Calculated properties

PBEsol (partly with r²SCAN force constants) + T-matrix run on wurtzite BeO (P63mc), Ga on Be's site, charge -1 (remark: not checked against measurements; the defect's scattering is probably a little low; a charged defect's resonance can depend on the cell's size) finished: lowest-lying phonon scattering resonance frequency, phase-shift derived, sharp or broad = 3.1 THz
RPBE//rev-vdW-DF2 run on SiH3SiH2 on CoSi2(111), Si termination, precovered with 3.4 (EtCp) per nm², in-plane cell area 1.49 nm² (remark: the same calculation in rev-vdW-DF2 missed its lab check on clean surfaces; a bond is so stretched that an adsorbate may be little more than its pieces; the layer has a lower arrangement that the search missed; the clean surface was searched harder than the layer; the clean surface's cell may differ in width) finished: ΔΔE_ads vs. clean surface (positive = weaker binding) = 1.10 eV
rev-vdW-DF2 run on the reaction Ru(EtCp)2* → Ru(cyclo[C(CHCH3)CHCHCHCH])(EtCp)* + H* on Al-terminated RuAl(100) precovered with 13.6 H per nm², 1.61 nm² cell (remark: this method missed its lab check on clean surfaces' barriers) finished: activation energy from the adsorbed reactant = 1.14 eV
ωB97X-D3(BJ) run on gas-phase reaction HfF4 + H2O2 → Hf(OOH)F3 + HF finished: Hf–F interatomic distance for the bond that reacts in the first reactant = 1.90 Å, MBO of the reacting Hf–F bond in reactant 1 = 0.98, Hirshfeld charge of Hf in the first reactant = 1.07 e, bond distance d(H–O) (reactant 2, reacting bond) = 0.97 Å, MBO of the reacting H–O bond in reactant 2 = 0.98
DD-PBE0 run on F-for-O substitution in amorphous Ga-Zn oxide with 2 Ga to every 1 Zn, on a host O site, original nearest neighbours Ga (1.83 Å), Ga (1.84 Å) and Zn (2.02 Å) (remark: a learned potential made the glass; not checked against measurements; one site in one model) finished: Fermi level, counted upwards from the conduction band minimum, at which the ion takes two electrons and parts into a neutral O vacancy and a distant ion (charge +1) = -0.32 eV
PBEsol run on individual Hf atom on the (100) surface of Pd (remark: the same calculation in r2SCAN+rVV10 missed its lab check on metal adatoms) finished: adsorption energy referenced to the isolated gas-phase atom (negative if bound) = -9.037 eV
r2SCAN run on hexagonal La2O3, N on the O site, spin magnetic moments of 1 and 0 μB in charge states +6 and +5, respectively, metastable in charge state +5 (remark: it has rearranged away from the named sites; one charge is never the lowest (negative U); an unsure charge correction; one charge would lose its carrier to a band; the host also self-traps holes; such energies were too low in their lab check) finished: optical ionization energy (vertical) for hole detrapping from charge +6 = 1.34 eV
r²SCAN+rVV10 run on clean GaN(10-10) surface, surface Ga atom (bonded to 3 N, and to Cl of the adsorbate; level with the adsorbate-free surface's top heavy atom; one of 2 alike) beside intact adsorbed HfCl4, adsorbate coverage of 1.01 per nm² finished: min. Ga-N bond distance = 1.83 Å, Ga-N bond length (max) = 1.95 Å, length of the Ga-Cl bond to the adsorbed species = 2.44 Å
RPBE//rev-vdW-DF2 run on surface reaction NH3* + F* → NH2* + HF* on an Al/Cu-terminated η2-CuAl(001) slab in the b < c < a axis setting (remark: not checked against measurements) finished: reaction energy for separately adsorbed reactants and products = 1.45 eV
LAK on r²SCAN+rVV10 geometries run on MoTe2 (2H polytype, P63/mmc) containing 2.6×10²⁰ I atoms per cm³ on 1% of its Te lattice sites, bulk layered host at its undoped r2SCAN+rVV10 lattice constants, regularly spaced neutral dopants, without spin-orbit effects (remark: not checked against measurements) finished: Fermi level position above the conduction band edge of the undoped host in the rigid-band approximation (RBA) at the same electron count = 0.078 eV, Fermi-level density of states N(EF) for the same number of electrons in rigid host bands = 5.1e+21 per eV per cm³
HSE06 on r²SCAN+rVV10 geometries run on Mg-doped, O-deficient Pca2_1 Hf0.5Zr0.5O2 with Mg on 3.12% of cation sites and O vacancies on 1.56% (charge-compensating) plus 1.56% (uncompensated) of the O sites, stress-free boundary conditions, one quasirandom Zr16Hf15MgO62 simulation cell, whole-cell polarization switching that swaps polar and spacer layers (remark: not checked against measurements) finished: transition-state energy for polarization switching, relative to the initial polar state = 51.2 meV per formula unit
RPBE//rev-vdW-DF2 run on the reaction SiH4* → SiH3* + H* on Si-terminated NiSi2(111) precovered with 1.7 PF3 per nm², 1.15 nm² cell finished: transition-state energy referenced to the vapor-phase reactant = 0.97 eV, coverage-induced shift of the transition-state energy from its clean-surface value, both relative to the gas phase = -0.08 eV
rev-vdW-DF2 run on the reaction Ir(CH2CHCH2)3* + O* → Ir(CH2CHCH2)2(CH2CHCH)* + OH* on Ir(211) precovered with 7.7 O per nm², 1.82 nm² cell (remark: a lower path, on which other bonds change too, may exist) finished: r(C···H) of the scissile bond in the transition structure = 1.35 Å, hydrogen-oxygen distance in the activated complex (bond being formed) = 1.29 Å, magnitude of the TS imaginary frequency with the slab atoms held fixed = 1503 1/cm, q_Bader(ads) at the TS = -0.39 e, ΔZPE‡ (forward) = -0.17 eV
RPBE ΔSCF on r²SCAN+rVV10 geometries run on bare Co(0001), C atom (in C5H5Co; bonded to H, 2 C and Co; one of 5 alike) of the adsorbed product of the step Co(C5H5)(CO)* → Co(C5H5)* + CO* (earlier: CoCp(CO)2 dissociates at its bond to CO), coverage 1.19 per nm² (remark: its lab check passed, but had no case like this; the product may have lower forms) finished: C 1s binding energy (referenced to the Fermi level, calibrated to one measured line) = 283.90 eV
HSE06 on r²SCAN geometries run on amorphous indium zinc oxide with an atomic In:Zn ratio of 1:2, Zn atom (bonded to 5 O; 2.45 Å from the defect) at interstitial H (charge -1; as a hydroxyl; nearest metals Zn at 2.4 Å, Zn at 2.5 Å, Zn at 2.5 Å, Zn at 2.5 Å and In at 3.1 Å) (remark: such values missed their lab check; a learned potential made the glass; it may ionize in a larger cell; metals trap two of the electrons, and in HSE06 such forms are almost never as stable as charge +1; includes a lasting rearrangement of the glass) finished: ⁶⁷Zn NQCC (C_Q) = 17.6 MHz
r2SCAN run on amorphous indium gallium oxide with an atomic In:Ga ratio of 1:5, In atom (bonded to 6 O; 3.66 Å from the defect) at an O vacancy (charge 0; the missing O was bonded to 1 In and 2 Ga; nearest metals Ga at 1.3 Å, Ga at 1.4 Å, In at 2.6 Å, Ga at 3.3 Å and In at 3.7 Å) (remark: not checked against measurements; a learned potential made the glass; with the core hole its sign may differ) finished: initial-state ΔBE(In 1s) vs. the In mean in the defect-free film = -0.27 eV, In 1s binding energy shift in the initial-state approximation, relative to the same atom without the defect = 0.04 eV